| Crystal | Space group | System | Functional | Remark | Result |
|---|---|---|---|---|---|
| Pd₉Mn₂Sc | #123 | - | r²SCAN | - | largest atom-resolved magnetic moment 4.18 Bohr magnetons; saturation magnetization 0.00 T; absolute spin polarisation at the Fermi level 0.00 %; energy of the lowest non-ferromagnetic order relative to the ferromagnetic state -9 meV per magnetic atom |
| ScNb3O6 | P6322 | temperature: 300 | Boltzmann equation in r2SCAN | - | average lattice thermal conductivity at 300 K from the Boltzmann transport equation with r2SCAN 26.13 W/m·K; r2SCAN BTE phonon thermal conductivity κph in the direction of poorest heat conduction at 300 K 11.65 W/m·K; ratio of κL in the most conductive direction to that in the least conductive at 300 K (Boltzmann transport, r²SCAN) 2.86; mean phonon Γ/ω at 300 K (r2SCAN BTE) 0.66 %; wave-like tunneling fraction of the lattice thermal conductivity at 300 K from the Boltzmann transport equation with r2SCAN 1.57 % |
| Be₃MgTe₄ | #121 | temperature: 300 | r²SCAN | - | r2SCAN-BTE phonon thermal conductivity at 300 K, maximised over all directions 19.62 W/m·K; κL (avg., isotopically pure, 300 K, r2SCAN-BTE) 21.82 W/m·K; relative weight of four-phonon processes in the scattering of heat-conducting phonons at 300 K (r2SCAN Boltzmann transport) 8.2 %; MFP below which phonons contribute 50% of κ_lat at 300 K (r²SCAN, BTE) 115.8 nm; lattice thermal conductivity κa at 300 K from r2SCAN BTE calculations 19.62 W/m·K; b-axis κl at T = 300 K obtained by solving the BTE with the r²SCAN functional 19.62 W/m·K |
| WMg₃O₅ | #12 | - | r2SCAN+U | - | theoretical density 5.70 g/cm^3; formation energy with respect to competing phases 175 meV/atom |
| aluminum orthoborate | #12 | temperature: 300, grain: 20 | HSE06 | - | lattice contribution to the thermal conductivity at 300 K, maximum over all directions (Boltzmann transport, HSE06) 60.48 W/m·K; HSE06-BTE average κ_lat at 300 K with no isotope scattering 47.83 W/m·K; fractional four-phonon scattering rate Γ4/Γ_tot of heat-carrying phonons at 300 K from the HSE06 Boltzmann transport equation (BTE) 4.2 %; phonon MFP at 50% of cumulative κL at 300 K from the HSE06 Boltzmann transport equation 81.2 nm; HSE06 lattice thermal conductivity in the a direction at 300 K from the phonon BTE 24.94 W/m·K; κ_lat along the b axis at 300 K from the phonon Boltzmann equation in HSE06 60.48 W/m·K |
| CdSeS | #198 | temperature: 300 | r2SCAN+rVV10 | - | c-axis κ_lat at 300 K from first-principles Boltzmann transport (r²SCAN) 2.12 W/m·K |
| SrAl₂O₇B₂ | #149 | - | r²SCAN | without LO-TO splitting | highest Γ-point phonon frequency 1289 cm^-1 |
| Te₃Se | #12 | - | r2SCAN+rVV10 | - | ΔHf 0.1 eV/atom |